DD-r²SCAN run on monoclinic HfO2 (No. 14), Sn(Hf)–Nb(Hf) center, in its lowest form at each charge (remark: not checked against measurements) finished: V_rel (q = 0) = -1.0 Å³
DD-r²SCAN run on alpha-GaN, F(N)–Cd(Ga) center, in its lowest form at each charge (remark: not checked against measurements) finished: relaxation volume for q = -1, E_F at the VBM = 11.8 Å³, defect relaxation volume in charge state -1 at E_F = E_CBM = 5.8 Å³, gradient of formation energy against tensile biaxial strain, (001) plane, charge -1, p-type limit (E_F at VBM) = -99 meV/%, rate of change of the formation energy with uniaxial-stress tensile strain along [100], q = -1, Fermi energy at the valence band edge, lowest value over orientations = -47 meV/%, maximum strain derivative of the defect formation energy over orientations, uniaxial tension along [100], charge state -1, Fermi level at the VBM = -10 meV/%